Computed values

* NH₄LuP₂O₇ (P2₁/c, monoclinic): DFT (r2SCAN) Lu quadrupolar coupling constant CQ (absolute value) 634 MHz, highest ν_NQR(Lu) 131 MHz